PBEsol ΔSCF on HSE06 geometries gives a Zn atom (bonded to 4 O at 1.95 to 2.07 Å; 1.3 Å from the defect's centre; 0.7 Å into the amorphous In3GaZn2O8 from the interface) at an In vacancy with added 2 H (charge +1; 1.5 Å into the amorphous In3GaZn2O8 from the interface) in a stack of a-Al<sub>2</sub>O<sub>3</sub>-coated a-In<sub>3</sub>GaZn<sub>2</sub>O<sub>8</sub> (remark: atoms' shifts narrowly missed their lab check; one small model of the interface; includes a wider rearrangement of the stack) a Zn 2p core-level shift relative to the same atom in the defect-free structure of 0.56 eV, a ΔE<sub>B</sub>^initial(Zn 2p) vs. the same atom without the defect of 0.36 eV and a screening part of the defect-induced Zn 2p core-level shift (same atom, with vs. without the defect) of 0.20 eV.

HSE predicts that a Mo substitutional on Sn (Mo<sub>Sn</sub>) in tetragonal rutile SnO<sub>2</sub> (net spin 1 μB at charge +1 and 2 μB at charge 0) (remark: such values missed their lab check) has an energy released on relaxing charge state +1 from the equilibrium geometry of charge state 0 to its own of 0.83 eV, a dimensionless Huang–Rhys coupling constant S for the defect relaxing in charge state +1 from its charge 0 geometry of 12, an effective vibrational quantum ħΩ at charge +1 along the generalized coordinate Q between charge states +1 and 0 of 64 meV, an energy released on relaxing charge state 0 from the equilibrium geometry of charge state +1 to its own of 0.82 eV, a dimensionless Huang–Rhys coupling constant S for the defect relaxing in charge state 0 from its charge +1 geometry of 12 and an effective vibrational quantum ħΩ at charge 0 along the generalized coordinate Q between charge states +1 and 0 of 62 meV.